{"compound": "reaction CuCl* + H* → Cu* + HCl* on Al-terminated θ-CuAl2(001) precovered with 19.2 H per nm²", "system": "1.46 nm² of surface per periodic cell", "method": "RPBE//rev-vdW-DF2", "remark": "this method puts whole depositions too far uphill", "ΔE_rxn (species adsorbed separately) [eV]": 0.80}
{"compound": "reaction Si3H8* → SiH3SiH2SiH2* + H* on Ni/Si-terminated NiSi(111) precovered with 1.9 (EtCp) per nm²", "system": "1.54 nm² of surface per periodic cell", "method": "r2SCAN+rVV10//rev-vdW-DF2", "remark": "not checked against measurements", "ΔE_rxn (species adsorbed separately) [eV]": -1.22}
{"compound": "dissociation of adsorbed CH3CH2OH into adsorbed CH3CHOH and H on CH2CHCH2-precovered Rh(111) (3.0 CH2CHCH2 per nm²)", "system": "1.01 nm² of surface per periodic cell", "method": "rev-vdW-DF2", "remark": "not checked against measurements", "ΔE_rxn (species adsorbed separately) [eV]": 0.17}
{"compound": "reaction Ru(Me-amd)2(CO)2* → Ru(CH3NC(CH3)NCH2)(Me-amd)(CO)2* + H* on Ru(0001)", "system": "Me-amd: N,N'-dimethylacetamidinate", "method": "rev-vdW-DF2", "remark": "this method puts whole depositions too far uphill", "ΔE_rxn (species adsorbed separately) [eV]": -0.48}